β-Ga2O3 (space group C2/m) doped with 3.2×10²¹ cm⁻³ Ge (8.33% substitution on the Ga sublattice), periodic array of neutral dopants, site beside 4 O, at the undoped r2SCAN lattice, site symmetry m, no spin-orbit coupling by TASK on r2SCAN geometries (remark: not checked against measurements; another form is close in energy, and other methods may prefer it) → Fermi energy measured from the bottom of the conduction band in the dopant-free host with as many added electrons and a uniform neutralizing background 1.837 eV
gaseous SiMe2Cl, name: chlorodimethylsilicon by ωB97X-D3(BJ) → E_ZPE 2.053 eV